Compound & Symmetry & System & Theory & Remark & Result \\
\hline
Rh₂SrSiAs & I4mm, #107 & neutral Si vacancy (V_Si), 25 atoms/cell & r²SCAN+SOC & - & electronic density of states near the Fermi level (within about 0.4 eV) 0.427 states/eV per atom \\
Ag₃Au₁₂Mn & P4/mmm, #123 & neutral Mn-on-Au antisite (Mn_Au) (site 3 of 5), 32 atoms/cell & r²SCAN+rVV10 & - & electronic density of states near the Fermi level (within about 0.4 eV) 0.310 states/eV per atom; spin polarisation in the vicinity of the Fermi level -4.80 %; total magnetic moment per cell 13.44 μ_B; largest on-site spin moment 4.456 μ_B \\
Sn₂Ba₄SiGe₉ & Cm, #8 & - & PET-MAD-S 1.6 (machine-learned potential) & - & transverse elastic wave velocity in the polycrystal 1.968 km/s; elastic Debye temperature θ_D 217.8 K \\
FeLa₃C₃ & Cmcm, #63 & (001) face, film 8.2 angstroms in thickness & DFT-HSE06 & - & calculated bandgap energy 0.0 eV \\
Ba2PI & R-3m & (11-20) surface, 4.7 Å film & HSE12+SOC & - & calculated bandgap energy 2.2 eV \\
Ca2NiWO6 & P21/c & S substituting for O (site 3 of 3), 1 in 24 & r²SCAN+rVV10 & - & total magnetic moment per cell 8 μ_B; largest on-site spin moment 1.690 μ_B \\
CaP₂O₄H₄ & C2/c, #15 & - & DD-RSH-CAM & - & calculated largest spacing between adjacent energy levels near the Fermi level 9.658 eV; calculated E_LUMO − E_HOMO 9.658 eV \\
CoSn4 & Ccce & (110) surface, 5.4 Å film & DFT-r2SCAN & - & work function Φ 4.5 eV \\
AgPtMo₆ & Pm3̄, #200 & Au replacing Pt (Au_Pt), on 1 of 4 sublattice sites & BEEF-vdW & - & electronic density of states near the Fermi level (within about 0.4 eV) 0.939 states/eV per atom \\
ZnSr & Pnma, #62 & - & r²SCAN+D3(BJ)-ATM & - & electronic density of states near the Fermi level (within about 0.2 eV) 0.811 states/eV per atom \\
CdInPSe & R3m & (11-20) surface, 6.3 Å film & DFT-HSE06 & - & CBM depth below vacuum 3.9 eV \\
GaCuZnBeSe₄ & I4̄, #82 & - & DFT-r2SCAN & - & elastic Debye temperature θ_D 318.1 K \\
Nb₂ZrHfSi₂ & I4mm, #107 & - & rev-vdW-DF2 & - & electronic density of states near the Fermi level (within about 0.2 eV) 0.466 states/eV per atom \\
Rh₆ScAs₄ & P6̄m2, #187 & neutral As vacancy (V_As) (6-fold site), pure-element reservoirs, 33-atom supercell & DFT-PBEsol & - & defect formation enthalpy ΔH_f 2.5 eV \\
AuAg₃La₄Si₄ & Imm2, #44 & - & PET-OMAD-S (machine-learned potential) & doubtful: the cell and its end members may not have kept one structure & ΔE_mix vs. P63/mmc LaAuSi and P63/mmc LaAgSi 1.292 meV per atom \\
AlTi₂ & Pnma, #62 & (010) face, film 9.0 angstroms in thickness & DFT-r2SCAN & - & calculated bandgap energy 0.0 eV \\